Co12PdRu3 in P-6m2 by MACE-MPA-0 (machine-learned potential) → softest optical mode frequency at q = 0 (negative if unstable) 101.1 cm⁻¹